{"compound": "WO3 in non-crystalline form", "system": "reaction W-O + H2O → W-OH + H-O of one molecule with one W-O bond, at a typical W–O–W linkage of 112°, breaking bond 1.83 Å, target W bonded to 6 O, leaving O to 2 W", "method": "r2SCAN+rVV10", "remark": "a learned potential made the glass; its cells are open ones, with large voids", "computed Γ-point band gap of the cell before the molecule is introduced [eV]": 2.59, "computed Γ–Γ gap of the periodic cell at the reactant-complex geometry [eV]": 2.53}
{"compound": "amorphous Zn2SiO4", "system": "reaction Si-O + H2 → Si-H + H-O of one molecule with one Si-O bond, at one 1.6 Å bond picked for a low transition state, with the attacked Si bonded to 4 O, and the leaving O to 1 Si and 1 Zn at an angle of 109° to the bond", "method": "PBE0-D3(BJ) on r2SCAN+rVV10 geometries", "remark": "a learned potential made the glass; reducing the cations instead may be far more favourable; the highest of 2 saddles; a higher saddle may lie on the way", "computed transition-state band gap at Γ [eV]": 4.92}
{"compound": "AlN in non-crystalline form", "system": "reaction Al-N + H2S → Al-SH + H-N of one molecule with one Al-N bond, at one 1.84 Å bond chosen for a low-lying TS, where the attacked Al has 4 N neighbors and the leaving N has 4 Al, at 87°, 119° and 125° to the bond", "method": "PBE0-D3(BJ) on r2SCAN+rVV10 geometries", "remark": "a learned potential made the glass", "computed Γ-point band gap of the cell before the molecule is introduced [eV]": 4.21, "computed Γ–Γ gap of the periodic cell at the reactant-complex geometry [eV]": 4.33}
{"compound": "CaMgSi2O6 in non-crystalline form", "system": "reaction Si-O + HF → Si-F + H-O of one molecule with one Si-O bond, at one 1.6 Å bond picked as typical, with the attacked Si bonded to 4 O, and the leaving O to 1 Si, 1 Mg and 1 Ca at angles of 118° and 144° to the bond", "method": "PBE0-D3(BJ) on r2SCAN+rVV10 geometries", "remark": "a learned potential made the glass; the molecule splits at another bond first", "computed zone-center band gap of the reacted supercell [eV]": 6.40}
{"compound": "SrTiO3 in non-crystalline form", "system": "reaction Ti-O + H2 → Ti-H + H-O of one molecule with one Ti-O bond, at one 1.84 Å bond picked for a low product, with the attacked Ti bonded to 5 O, and the leaving O to 1 Ti and 4 Sr at angles of 89°, 95°, 105° and 159° to the bond", "method": "PBE0-D3(BJ) on r2SCAN+rVV10 geometries", "remark": "a learned potential made the glass; reducing the cations instead may be far more favourable; the attacked bond doesn't fully break", "computed transition-state band gap at Γ [eV]": 5.55, "computed zone-center band gap of the reacted supercell [eV]": 5.33}
{"compound": "ZnSnO3 in non-crystalline form", "system": "reaction Sn-O + H2O → Sn-OH + H-O of one molecule with one Sn-O bond, a 2.29-Å bond chosen so that the product is low in energy, with 6 O on the attacked Sn and 2 Zn plus 2 Sn on the leaving O at 97°, 102° and 133° to the bond", "method": "PBE0-D3(BJ) on r2SCAN+rVV10 geometries", "remark": "a learned potential made the glass; the attacked bond doesn't fully break", "computed transition-state band gap at Γ [eV]": 3.12, "computed zone-center band gap of the reacted supercell [eV]": 3.25}
{"compound": "As2Se3 in non-crystalline form", "system": "reaction Se-Se + H2O → Se-OH + H-Se of one molecule with one Se-Se bond, at one typical 2.36 Å bond, attacked Se bonded to 1 Se and 1 As, leaving Se bonded to 1 Se and 1 As at 108° to the bond", "method": "PBE0-D3(BJ) on r2SCAN+rVV10 geometries", "remark": "a learned potential made the glass; the highest of 2 saddles", "computed transition-state band gap at Γ [eV]": 2.44}
{"compound": "Nb2O5 in non-crystalline form", "system": "reaction Nb-O + HBr → Nb-Br + H-O of one molecule with one Nb-O bond, at a typical Nb–O–Nb linkage of 141°, breaking bond 2.01 Å, target Nb bonded to 5 O, leaving O to 2 Nb", "method": "PBE0-D3(BJ) on r2SCAN+rVV10 geometries", "remark": "a learned potential made the glass", "computed Γ-point band gap of the cell before the molecule is introduced [eV]": 5.09}
{"compound": "InGaZnO4 in non-crystalline form", "system": "reaction Zn-O + HBr → Zn-Br + H-O of one molecule with one Zn-O bond, single representative site, bond length 1.98 Å, nearest neighbors 4 O for the attacked Zn and 3 Zn and 1 In for the leaving O, whose other bonds lie at 86°, 109° and 114° to the breaking bond", "method": "PBE0-D3(BJ) on r2SCAN+rVV10 geometries", "remark": "a learned potential made the glass; the molecule falls apart with no barrier; the attacked bond doesn't fully break", "computed zone-center band gap of the reacted supercell [eV]": 3.11}
{"compound": "Hf2Si2O5N2 in non-crystalline form", "system": "reaction Si-N + HBr → Si-Br + H-N of one molecule with one Si-N bond, at one 1.78 Å bond picked for a low product and as typical, with the attacked Si bonded to 3 O and 1 N, and the leaving N to 3 Si at angles of 116° and 120° to the bond", "method": "PBE0-D3(BJ) on r2SCAN+rVV10 geometries", "remark": "a learned potential made the glass", "computed Γ-point band gap of the cell before the molecule is introduced [eV]": 4.96, "computed Γ–Γ gap of the periodic cell at the reactant-complex geometry [eV]": 4.96}
{"compound": "HfAl2O5 in non-crystalline form", "system": "reaction Hf-O + NH3 → Hf-NH2 + H-O of one molecule with one Hf-O bond, at one 3.89 Å bond chosen for a low-lying TS, where the attacked Hf has 6 O neighbors and the leaving O has 1 Al and 2 Hf, at 64°, 67° and 134° to the bond", "method": "r2SCAN+rVV10", "remark": "a learned potential made the glass", "computed Γ-point band gap of the cell before the molecule is introduced [eV]": 4.41, "computed Γ–Γ gap of the periodic cell at the reactant-complex geometry [eV]": 4.66}
{"compound": "La2Si2O7 in non-crystalline form", "system": "reaction La-O + HCl → La-Cl + H-O of one molecule with one La-O bond, site: one bond selected for low TS energy, length: 2.41 Å, attacked La neighbours: 7 O, leaving O neighbours: 1 Si + 2 La, angles to the bond at O: 97°, 121°", "method": "r2SCAN+rVV10", "remark": "a learned potential made the glass", "computed Γ-point band gap of the cell before the molecule is introduced [eV]": 4.59}